1. bond scission of adsorbed HCOO that gives HCO* and O* on rhodium (211): rev-vdW-DF2 (remark: this method missed its lab check) activation barrier from the adsorbed reactant 1.43 eV
2. missing O atom near the interface of Al$_{2}$O$_{3}$ with 4H-SiC(0001), 3.4 Å into the amorphous Al2O3 from interface 1, the Si face, (0001), of 4H-SiC against Al2O3, at a site bonded to 3 Al: HSE (remark: one site in one model; includes a wider rearrangement of the stack; not converged with the cell's size; a lower structure may be missing; this method missed its lab check) transition level above valence band of 4H-SiC (+2/0) 2.15 eV, transition level below conduction band of 4H-SiC (+2/0) 0.99 eV, transition level above valence band of amorphous Al2O3 (+2/0) 4.07 eV, transition level below conduction band of amorphous Al2O3 (+2/0) 1.37 eV